Si3 Tc4 W1 (101) in I4/mcm
functional: DFT (r2SCAN)
WF: 4.8 eV

Mo1 N2 Zr2 (001) in P4/nmm
functional: DFT-PBEsol
WF: 1.8 eV

C2 W1 Y1 (103) in Pnma
functional: DFT (r2SCAN)
WF: 3.4 eV

Tc5Si3 in Pbam, (010) surface
functional: DFT (r2SCAN)
WF: 4.4 eV

Au1 Ba1 (111) in Cmcm
functional: DFT (r2SCAN)
WF: 2.4 eV

C3 Nb2 Sc2 Sn1 (10-10) in P63/mmc
functional: DFT-PBEsol
WF: 3.5 eV

Pd2 Pt1 (10-10) in P-3m1
functional: r2SCAN+rVV10
WF: 5.2 eV

S6 Ta2 Zr1 (001) in C2/m
functional: r2SCAN+rVV10
WF: 5.3 eV

Ca1 O4 Ti2 (130) in Cmcm
functional: DFT (r2SCAN)
WF: 1.6 eV

S4 Sn1 Y5 (310) in I4/m
functional: r2SCAN+rVV10
WF: 2.9 eV

Al1 Fe5 Si4 (112) in P4/mmm, spin-unpolarized
functional: DFT (r2SCAN)
WF: 4.8 eV

Mo1 N4 V3 (10-14) in P63/mmc
functional: DFT (r2SCAN)
WF: 3.9 eV